| formula | symmetry | system | method | remark | mean electron effective mass [electron masses] | expt. |
|---|---|---|---|---|---|---|
| ordered Sn₀.₂₅Ge₀.₅Si₀.₂₅O₂ | Cmm2 | (001) plane strained biaxially by +1% | PBE | - | 0.23 | - |
| ordered AlSb₀.₂₅As₀.₇₅ | P4̄3m | -3% uniaxial strain parallel to [001] | SCAN | - | 0.18 | - |
| ordered Sc₀.₄In₀.₄Al₀.₂N | C2/m | -0.75% uniaxial strain parallel to [010] | PBEsol | - | 0.50 | - |
| Sn₂LaKO₆ | P4/mmm | (001) plane strained biaxially by +1% | PBE | - | 0.18 | - |
| HgZn2S2Se | Imm2 | - | PBEsol | - | 0.08 | - |
| hexagonal La₂O₃ | P3̄m1 | (0001) plane strained biaxially by -2% | WC | - | 1.27 | - |
| AlBP₂ | Pmm2 | - | optB86b-vdW | - | 0.44 | - |
| SnCu₂Li₂S₄ | I4̄2m | - | PBEsol | - | 0.11 | - |
| ZrAg₂SrSe₄ | Cmm2 | - | r2SCAN | doubtful: it relaxed to a cell whose proportions differ from the given one's by over 8% | 0.57 | - |
| ordered Sn₀.₅Ge₀.₅O₂ | I4₁md | - | PBE | - | 0.18 | - |
| Ga3AlO6 | Cm | - | PBE | - | 0.26 | - |
| cubic TiBaO₃ | - | (110) plane strained biaxially by -3% | PBE | - | 0.54 | unstrained TiBaO3 (P4mm): electron mass = 6.5 m_e |